r²SCAN+D3(BJ) predicts that S$_{2}$Se$_{4}$TaTi$_{2}$ (space group Cm) (-1.5% biaxial strain in the (001) plane) has a lattice constant a of 5.933 Å, a lattice constant b of 10.27 Å, a lattice constant c of 6.089 Å, a density of 5.877 g/cm³, a mean distance to the nearest neighbour of 2.472 Å and a shortest distance from Ta to its first shell of neighbours of 2.423 Å.
DFT (r2SCAN) gives the Sr-Mg-Ag-Ga compound SrMgAg$_{2}$Ga$_{2}$ (space group P-3m1) a lattice constant a of 4.524 Å, a lattice constant c of 7.418 Å, a density of 5.899 g/cm³ and a mean distance to the nearest neighbour of 2.801 Å.
vdW-DF-cx gives S$_{2}$Se$_{2}$VZr (space group P-6m2) a net moment of 0.15 μB per atom.
DFT (PBEsol) predicts that ordered In$_{0.125}$Sc$_{0.875}$N (space group R-3m) has a volume of 11.4 Å³ per atom.